| formula | symmetry | case | method | remark | result |
|---|---|---|---|---|---|
| the reaction Ru(EtCp)2* → Ru(cyclo[C(CHCH3)CHCHCHCH])(EtCp)* + H* on Al-terminated RuAl(100) precovered with 22.3 Ru per nm² | - | 1.61 nm² cell | harmonic transition-state theory on RPBE//rev-vdW-DF2 | an adsorbate's ring lies on the surface, and has nearly left its metal; it may split as it lands; the search may have missed a lower arrangement of the layer; may be too fast, as any rise to the separated fragments isn't counted | log10 of the forward rate constant in s⁻¹ (200 °C) 12.1; log10 of the forward rate constant in s⁻¹ (300 °C) 12.2; log10 of the forward rate constant in s⁻¹ (400 °C) 12.4 |
| layered hexagonal (held flat) AlN with In on 8.33% of the cation sites and Y on 8.33% of the cation sites | - | stress-free, one quasi-random Al40In4Y4N48 cell | GGA-PBEsol | not checked against measurements | lattice constant a 3.392 Å; lattice constant c 4.326 Å |
| Cu | Fm-3m, no. 225 | random distribution of Mo on the Cu sublattice, 12.0 per 100 lattice sites, begun with parallel moments, atoms at rest, averaged over directions, two spin channels in parallel | r2SCAN + Kubo-Greenwood on PBEsol geometries | spin mixing could raise it; this functional tends to overestimate metals' moments; relaxed without spin | residual resistivity 137 μΩ cm; residual resistivity per defect concentration 11 μΩ cm per % of sites |
| gaseous InCl(OH)2 | - | name: chlorodihydroxoindium | binary-encounter-Bethe (BEB) theory on G0W0 levels//ωB97X-D3(BJ) | not checked against measurements | total electron-impact ionization cross section at 12 eV 0.0613 Å²; total electron-impact ionization cross section at 15 eV 1.30 Å²; total electron-impact ionization cross section at 20 eV 3.62 Å²; total electron-impact ionization cross section at 30 eV 6.91 Å²; total electron-impact ionization cross section at 50 eV 10.2 Å²; total electron-impact ionization cross section at 70 eV 11.1 Å² |
| dissociative electron capture by gaseous Cr(CO)4(PH3) to form the Cr(CO)4⁻ anion and neutral PH3 | - | - | PBE0-D3(BJ)//ωB97X-D3(BJ) | not checked against measurements | thermochemical threshold energy at 0 K -0.36 eV |
| α-cristobalite SiO2(101) slab terminated by 2.4 Me3SiO and 2.4 OH groups per nm² of surface | - | Cl atom (in Cl2Si; bonded to Si; one of 2 alike) of reacted SiCl2 (turned into CH3Cl2Si (with CH3 from the slab, on Si)), coverage 0.61 per nm² | r2SCAN+rVV10 | one of several forms of this termination; other products may be lower | bond length Cl-Si 2.07 Å; height above the adsorbate-free surface's top heavy atom -2.1 Å |
| polar o-phase (Pca21) ZrO2 (111) film with 6 layers of metal ions and vacuum on both sides | - | polar axis c, with 1 × (OH⁻ added on the positive face and H⁺ added on the negative face), doped with 1 Ti for Zr per 46 Å² cell, dopants in the outermost cation layer at the polarization's negative face | PBEsol on r2SCAN+rVV10 geometries | the same calculation in r2SCAN+rVV10 missed its lab check | segregation energy from the film's middle (negative if favorable) -0.228 eV per Ti |
| ZrHfO4 | Pc, no. 7 | La_Hf-V_O associate, polar orthorhombic phase, Hf and Zr in alternate (001) planes, charge -3, on the O site with 2 Hf at 2.04 to 2.13 Å and 1 Zr at 2.17 Å, atom: Hf with 6 O at 2.07 to 2.30 Å, 2.1 Å from the defect | PBEsol ΔSCF on r2SCAN geometries | such values missed their lab check, which had only other elements; the frozen core may make Hf's shifts 10 to 20% too large | core-level Hf 4f binding-energy shift (relative to the perfect crystal) -1.60 eV |